Computed values

Calculations on Pb₃Zr₂TiO₉ [Amm2, #38] with GGA-PBE yield a longest O–neighbour distance in the first coordination sphere of 2.182 Å. Calculations on KScHf₂O₆ [Amm2, #38] (10 GPa) with r²SCAN yield a longest O–neighbour distance in the first coordination sphere of 2.207 Å and a ΔV/V of -5.672 %. Calculations on In₂GaAlO₆ [Cm, #8] (uniaxial strain ∥ [010]: +0.75%) with LDA yield a longest O–neighbour distance in the first coordination sphere of 2.170 Å and an average strain perpendicular to the loading direction of -0.114 %. With GGA-PBEsol, we obtain for NaH₂As₃O₉ [P1̄, #2] a longest O–neighbour distance in the first coordination sphere of 1.863 Å. With GGA-PBE, we obtain for GeSi₂O₆ [C2, #5] ((100) in-plane biaxial strain of +1.5%) (remark: doubtful) a longest O–neighbour distance in the first coordination sphere of 1.771 Å. With GGA-PBEsol, we obtain for TiSiO₄ [Cmmm, #65] (uniaxial strain ∥ [001]: +3%) a longest O–neighbour distance in the first coordination sphere of 1.978 Å and an average strain perpendicular to the loading direction of -0.904 %. With GGA-PBEsol, we obtain for TaNb₂VO₁₀ [Pm, #6] (12 GPa) a longest O–neighbour distance in the first coordination sphere of 2.151 Å and a ΔV/V of -5.886 %. With GGA-PBEsol, we obtain for theta-Al₂O₃ (10 GPa) a longest O–neighbour distance in the first coordination sphere of 1.963 Å and a ΔV/V of -4.790 %. With GGA-PBEsol, we obtain for MgCoGeO₄ [Imma, #74] a longest O–neighbour distance in the first coordination sphere of 2.081 Å. With GGA-PBE, we obtain for LaY₂LuO₆ [Cm, #8] ((100) in-plane biaxial strain of -0.75%) a longest O–neighbour distance in the first coordination sphere of 2.552 Å and a lattice strain perpendicular to the (100) planes of 0.824 %. Calculations on LiTi₃O₄ [Cmmm, #65] (10 GPa) with r²SCAN yield a longest O–neighbour distance in the first coordination sphere of 2.132 Å and a ΔV/V of -4.300 %. Calculations on SrCaRu2O6 [Amm2] (-1% uniaxial strain along [010]) with GGA-PBEsol yield a longest O–neighbour distance in the first coordination sphere of 2.020 Å and an average strain perpendicular to the loading direction of 0.246 %. With LDA, we obtain for HfTi₃O₈ [P2/m, #10] ((100) in-plane biaxial strain of -1.5%) a longest O–neighbour distance in the first coordination sphere of 2.064 Å and a lattice strain perpendicular to the (100) planes of 1.934 %. With GGA-PBEsol, we obtain for MgPbO2 [Amm2] (-0.5% biaxial strain in the (010) plane) a longest O–neighbour distance in the first coordination sphere of 2.188 Å and a lattice strain perpendicular to the (010) planes of 0.102 %. Calculations on SnSiO₄ [C2, #5] ((100) in-plane biaxial strain of -1.5%) with GGA-PBE yield a longest O–neighbour distance in the first coordination sphere of 1.978 Å and a lattice strain perpendicular to the (100) planes of 0.774 %. With GGA-PBE, we obtain for HfTiO4 [Pc] (+0.5% uniaxial strain along [100]) a longest O–neighbour distance in the first coordination sphere of 2.182 Å and an average strain perpendicular to the loading direction of -0.150 %. Calculations on Li₄InVO₆ [Cm, #8] ((001) in-plane biaxial strain of +0.5%) with GGA-PBEsol yield a longest O–neighbour distance in the first coordination sphere of 1.967 Å and a lattice strain perpendicular to the (001) planes of -0.608 %. Calculations on TiRu₃O₈ [C2/m, #12] (uniaxial strain ∥ [001]: -2%) with r²SCAN yield a longest O–neighbour distance in the first coordination sphere of 2.009 Å and an average strain perpendicular to the loading direction of 0.816 %. With GGA-PBEsol, we obtain for BaPbSn2O6 [Amm2] (-0.5% biaxial strain in the (001) plane) a longest O–neighbour distance in the first coordination sphere of 2.078 Å and a lattice strain perpendicular to the (001) planes of 0.351 %. Calculations on GeO [Cmc2₁, #36] (1 GPa) with rev-vdW-DF2 yield a longest O–neighbour distance in the first coordination sphere of 1.998 Å and a ΔV/V of -3.538 %. Calculations on YLiS2O8 [Amm2] (at 15 GPa) with LDA yield a longest O–neighbour distance in the first coordination sphere of 1.480 Å and a ΔV/V of -12.23 %. With GGA-PBE, we obtain for NbZr₂O₆ [Immm, #71] a longest O–neighbour distance in the first coordination sphere of 2.602 Å. Calculations on SnGe₂SiO₈ [Cmm2, #35] ((001) in-plane biaxial strain of +1%) with GGA-PBE yield a longest O–neighbour distance in the first coordination sphere of 2.303 Å and a lattice strain perpendicular to the (001) planes of -0.576 %. With GGA-PBE, we obtain for Sr₂RuSnO₆ [C2/m, #12] ((100) in-plane biaxial strain of +2%) a longest O–neighbour distance in the first coordination sphere of 2.136 Å and a lattice strain perpendicular to the (100) planes of -1.387 %.